formula & symmetry & system & method & remark & density of states within about 0.4 eV of the Fermi level [states/eV per atom] \\
\hline
Mg4Sc3Ag & P4/mmm & Ti substituting for Sc (14-fold site), 1 in 12 & r²SCAN & doubtful: the cells may be in different spin or electronic states, so their differences needn't come from the stated change & 0.691 \\
PdCoO2 delafossite & - & point defect Rh_{Pd}, 1/7 substitution & r²SCAN & - & 0.196 \\
rock-salt TaC & Fm-3m & Zr substituting for Ta, 1 in 27 & HSE & doubtful: the cell isn't fully relaxed & 0.250 \\
Hf2S (hafnium sulfide) & P-3m1, trigonal & point defect Mo_{Hf}, 1/18 substitution & GGA-PBEsol & - & 0.418 \\